Simulation summary

When Zn4S2SeTe [P3m1] is calculated with rev-vdW-DF2, the calculated E_gap is 0.1 eV.
When ordered Ba0.5Sr0.5In2O4 [Pm, No. 6] (at 12 GPa) is calculated with DD-RSH-CAM, the calculated minimum direct band gap is 5.428 eV.
We ran rVV10 on Bi5SiS4 [I4/m] and found that its DOS near E_F (about ±0.2 eV) is 0.590 states/eV per atom.
When InAl5P2As4 [P3m1] (at 0.5 GPa) is calculated with MS1, the volume is 23 Å3/atom.
When CuGaOSe [P3m1] (at 10 GPa) is calculated with r2SCAN meta-GGA, the volume is 15 Å3/atom.
When AgW3O8 [C2/m, No. 12] is calculated with MACE-MPA-0 (machine-learned potential), the G_VRH is 4.92 GPa, the modulus of elasticity (Hill average) is 12.92 GPa, the polycrystalline Poisson's ratio ν (Hill average) is 0.312, the polycrystalline longitudinal sound velocity is 2.128 km s⁻¹, the aggregate shear-wave velocity V_S is 1.113 km s⁻¹ and the Θ_D (elastic) is 123.0 K.
We ran DFT-LDA on Sn2InCuO6 [R3, No. 146] (remark: doubtful: it includes the strain energy of another functional's geometry) and found that its ΔH_f is -1.7 eV per atom.
When Hf4C2AsS [P-6m2, No. 187] (-1% uniaxial strain along [0001]) is calculated with DFT (PBEsol), the volume is 15 Å3/atom.
We ran DFT (PBEsol) on Zn2CdPbSe4 [P3m1, No. 156] and found that its volume is 27 Å3/atom.
When MgZn2Cl6 [C2/m] is calculated with evGW0@r²SCAN, the calculated E_gap is 7.4 eV.
When TaCrCa2O6 [C2/m, No. 12] is calculated with HSE06 hybrid DFT, the magnetization M is 0.3 μ_B/atom.
When Tl2TeCl4I2 [I4/m, No. 87] is calculated with PET-OMat-S (machine-learned potential), the G_VRH is 3.54 GPa, the modulus of elasticity (Hill average) is 9.18 GPa, the stiffness matrix element C11 is 11.36 GPa, the stiffness matrix element C12 is 3.10 GPa, the stiffness matrix element C13 is 6.22 GPa and the stiffness matrix element C33 is 18.49 GPa.
When Sn2SrRb2S4 [C2/m, No. 12] (+1% biaxial strain in the (001) plane) is calculated with PET-OMAD-S (machine-learned potential), the volume is 30 Å3/atom.
We ran r²SCAN+D3(BJ) on CSe2 [P42/mnm, No. 136] and found that its volume is 31 Å3/atom.
When CoCdO2 [P4/mmm, No. 123] is calculated with vdW-DF2 (remark: without LO-TO splitting), the highest optical phonon frequency at Γ is 406 cm⁻¹.
When La3Ni2C6 [I4/mmm] is calculated with HSEsol, the volume is 15 Å3/atom.
When Al3MnY3Si2 [P-62m, No. 189] is calculated with DFT-LDA (remark: doubtful: it includes the strain energy of another functional's geometry), the ΔH_f is -0.6 eV per atom.
When ordered Ti3Te0.5S0.5 [Amm2, No. 38] (Amm2 order with 67% unlike pairs) is calculated with PET-OMat-S (machine-learned potential), the E_rel (reference: Amm2 ordering, 0% unlike pairs) is 3.092 meV atom⁻¹.
We ran SevenNet-l3i5 (machine-learned potential) on AlGa2BiN4 [I-4, No. 82] (remark: doubtful: the cell is unstable against strain in DFT) and found that its stiffness matrix element C44 is 46.84 GPa, its polycrystalline Poisson's ratio ν (Hill average) is 0.363, its polycrystalline longitudinal sound velocity is 5.590 km s⁻¹, its aggregate shear-wave velocity V_S is 2.592 km s⁻¹ and its Θ_D (elastic) is 366.7 K.
We ran HSE06 hybrid DFT on Zn3In3Si2TaO14 [P321, No. 150] and found that its calculated E_gap is 3.6 eV.
We ran BLYP on CrVB2 [Amm2, No. 38] (+2.25% biaxial strain in the (001) plane) and found that its DOS near E_F (about ±0.2 eV) is 0.591 states/eV per atom and its average electron speed at the Fermi level is 3.340 10⁵ m/s.
When AtIBr2 [Cmc21] is calculated with DFT-LDA, the ΔH_f is -0.4 eV per atom.
We ran r2SCAN meta-GGA on Fe3MnSi4 [R3, No. 146] (+0.8% biaxial strain in the (0001) plane) and found that its DOS near E_F (about ±0.2 eV) is 0.574 states/eV per atom, its spin polarization P close to the Fermi level is -78.19 % and its largest local spin magnetic moment μ_spin is 1.987 μ_B.
We ran r2SCAN meta-GGA on Cd4OS3 [Pmn21] (-3% uniaxial strain along [100]) and found that its volume is 23 Å3/atom.
When SnIn5Ru6 [Cmmm, No. 65] (+2% biaxial strain in the (001) plane) is calculated with MACE-MPA-0 (machine-learned potential), the strain energy per atom is 9.750 meV atom⁻¹ and the ⟨σ_∥⟩ (tension positive) is 4.505 GPa.
When SrKSb [P4/nmm, No. 129] is calculated with AM05 (remark: doubtful), the hole conductivity effective mass (directional harmonic mean) is 0.943 m₀.
We ran r2SCAN meta-GGA on Bi2TeO6 [Aea2, No. 41] (+1.5% biaxial strain in the (001) plane) and found that its hole conductivity effective mass (directional harmonic mean) is 2.999 m₀, its strain energy per atom is 3.775 meV atom⁻¹ and its ⟨σ_∥⟩ (tension positive) is 3.327 GPa.
When FeNb5 [C2/m, No. 12] is calculated with SevenNet-l3i5 (machine-learned potential), the lowest zone-centre optic mode frequency (negative when imaginary) is 76.90 cm⁻¹.
We ran PBEsol+U on MnMg7O8 [P4/mmm, No. 123] (+1% uniaxial strain along [110]) and found that its largest local spin magnetic moment μ_spin is 4.434 μ_B.
We ran DFT (PBEsol) on In2CuCo3 [P3m1, No. 156] (at 4.5 GPa) and found that its DOS near E_F (about ±0.2 eV) is 1.082 states/eV per atom, its spin polarization P close to the Fermi level is -64.38 % and its largest local spin magnetic moment μ_spin is 1.614 μ_B.
We ran r2SCAN meta-GGA on W [Pm-3n, No. 223] (-1.5% uniaxial strain along [110]) (remark: doubtful) and found that its DOS near E_F (about ±0.2 eV) is 0.325 states/eV per atom.
We ran HSE06 hybrid DFT on Sc2C2N4O [C2/c, No. 15] and found that its calculated E_gap is 4.0 eV.